First-principles data

## Li$_4$TaN$_3$ [Ibca]
r²SCAN results
⟨q$_{Bader}$⟩(Li): 0.87 e
⟨q$_{Bader}$⟩(Ta): 2.34 e
⟨q$_{Bader}$⟩(N): -1.93 e

## LaSc$_2$Pd [P4/mmm]
r²SCAN results
⟨q$_{Bader}$⟩(La): -0.21 e
⟨q$_{Bader}$⟩(Sc): 1.14 e
⟨q$_{Bader}$⟩(Pd): -2.07 e

## Tl$_3$HgZn$_2$F$_9$ [P$\bar{3}$m1]
r²SCAN results
⟨q$_{Bader}$⟩(Tl): 0.89 e
⟨q$_{Bader}$⟩(Hg): 1.31 e
⟨q$_{Bader}$⟩(Zn): 1.52 e
⟨q$_{Bader}$⟩(F): -0.78 e

## SrMg$_4$Zn [Pmma]
r²SCAN results
⟨q$_{Bader}$⟩(Sr): 1.24 e
⟨q$_{Bader}$⟩(Mg): 0.60 e
⟨q$_{Bader}$⟩(Zn): -3.65 e

## K$_4$MnO$_4$ [P$\bar{1}$]
r²SCAN+U results
⟨q$_{Bader}$⟩(K): 0.82 e
⟨q$_{Bader}$⟩(Mn): 1.80 e
⟨q$_{Bader}$⟩(O): -1.27 e

## C$_{13}$H$_{15}$CdI$_2$N$_5$ [P$\bar{1}$]
r²SCAN+rVV10 results
⟨q$_{Bader}$⟩(Cd): 1.00 e
⟨q$_{Bader}$⟩(C): 0.25 e
⟨q$_{Bader}$⟩(N): -0.85 e
⟨q$_{Bader}$⟩(H): 0.07 e
⟨q$_{Bader}$⟩(I): -0.54 e

## Si$_2$Te$_2$I [P$\bar{1}$]
r²SCAN+rVV10 results
⟨q$_{Bader}$⟩(Si): 0.73 e
⟨q$_{Bader}$⟩(Te): -0.47 e
⟨q$_{Bader}$⟩(I): -0.52 e

## V4Si4O13 [P-1]
r²SCAN+U results
⟨q$_{Bader}$⟩(V): 1.78 e
⟨q$_{Bader}$⟩(Si): 3.32 e
⟨q$_{Bader}$⟩(O): -1.57 e